Calculated properties

crystal	case	method	zero-point correction to the activation barrier (from the adsorbed state) [eV]	zero-point correction to the transition-state energy (relative to the separated reactants) [eV]	zero-point correction to the co-adsorption energy of both molecules before reaction [eV]	zero-point correction to the reaction energy (from the separated reactants to the separated products) [eV]
α-cristobalite SiO2(101) with 4.9 single silanols per nm²	etch step (*O)SiF2(CH3) + HF(g) + H2O(g) → *OH + H2O(g) + SiF3(CH3)(g) (HF breaking the last Si-O back bond, with H2O as the proton's relay), 1.63 nm² cell	r2SCAN+rVV10	0.01	0.20	0.19	0.06